Q: What does r²SCAN give for CrAsSe in P213?
A: The magnetic moment is 1.0 μB/atom.

Task: estimate the HSE result for orthorhombic Fr2PdTe2 in #71.
Answer: calculated min. direct gap 2.01 eV, calculated fundamental gap including spin–orbit effects 1.12 eV and calculated direct band gap with SOC 1.95 eV

Q: What does r²SCAN give for monoclinic Ag2La6Ru in #14?
A: The Ru-site V_zz is 13.3 ×10²¹ V/m², the EFG asymmetry parameter η at the Ru site is 0.94, the magnitude of the Ru quadrupole coupling constant is 148 MHz, the highest NQR transition frequency for Ru is 39.4 MHz, the Ag-site V_zz is -4.02 ×10²¹ V/m² and the EFG asymmetry parameter η at the Ag site is 0.36.

Q: What does r²SCAN give for tetragonal FeRu2W in #123?
A: The Fermi-level density of states is 0.68 per eV per atom.

Q: What does r2SCAN+rVV10 give for tetragonal AgGeMn2Te4 in #121?
A: The K_0 is 42 GPa.

Q: What does r²SCAN give for monoclinic Ba2Sn4Y3 in #14?
A: The average Ba Bader charge is 1.18 e, the average Y Bader charge is 1.55 e and the average Sn Bader charge is -1.75 e.

Task: estimate the r²SCAN result for orthorhombic GeIrNb in #62.
Answer: magnitude of the Ge quadrupole coupling constant 6.93 MHz and highest NQR transition frequency for Ge 1.08 MHz

Q: What does r²SCAN give for tetragonal AlTa2Zr in #99?
A: The magnitude of the Al quadrupole coupling constant is 3.32 MHz and the highest NQR transition frequency for Al is 0.995 MHz.

Q: What does r²SCAN give for tetragonal Rh4TiZn3 in #123?
A: The bare Drude plasma energy is 4.55 eV, the minimum unscreened plasma energy over polarizations is 4.44 eV, the lowest bulk plasmon energy is 13.38 eV, the solar absorptance α_s (opaque) is 43 %, the T_lum (film thickness 10 nm) is 18 % and the spectral width of the hyperbolic regime is 0.00 eV.

Q: What does r²SCAN give for trigonal Al2MgPd2Sc in #164?
A: The Sc-site V_zz is -1.71 ×10²¹ V/m², the EFG asymmetry parameter η at the Sc site is 0.00, the magnitude of the Sc quadrupole coupling constant is 9.08 MHz, the highest NQR transition frequency for Sc is 1.95 MHz, the Mg-site V_zz is -0.57 ×10²¹ V/m² and the EFG asymmetry parameter η at the Mg site is 0.00.

Q: What does r2SCAN+rVV10 give for monoclinic C4H6O3S2 in #14?
A: The n-type DOS effective mass is 14 m₀, the effective density of states at the conduction band edge at 300 K is 1.3e+21 cm^-3, the E_CB2 − E_CB1 is 0.00 eV, the m_h is 6.1 m₀, the effective hole mass for density of states calculations is 5.3 m₀ and the effective density of states in the valence band at 300 K is 3.1e+20 cm^-3.

Task: estimate the r²SCAN result for hexagonal AlBBaF2O3 in #190.
Answer: ΔH_f -3.5 eV per atom

Q: What does r2SCAN+U give for tetragonal CrMoO6V in #102?
A: The effective density of states in the valence band at 300 K is 8.2e+20 cm^-3, the energy separation to the next valence band of the same spin is 0.00 eV and the energy separation between the spin-up and spin-down valence-band maxima is 0.84 eV.

Task: estimate the r2SCAN+U result for BaYCo2O5 in P1.
Answer: partial DOS of Ba 5d states at E_F per eV and Ba atom 0.001, partial DOS of Y 4d states at E_F per eV and Y atom 0.004, partial DOS of Co 3d states at E_F per eV and Co atom 0.10 and partial DOS of O 2p states at E_F per eV and O atom 0.071

Task: estimate the r²SCAN result for Rh3CuAl4 in Pmmm.
Answer: real relative permittivity (n² − k²) at 633 nm -7.6 and imaginary part of the dielectric function at 633 nm 15

Q: What does r2SCAN+SOC give for Ba6Bi2SbP in P21/c?
A: The energy separation of the spin-split valence bands is 0.00 meV, the k-linear spin-splitting coefficient of the valence band is 0.00 eV Å, the conduction band spin-splitting energy is 0.00 meV and the spin-splitting coefficient α for conduction electrons is 0.00 eV Å.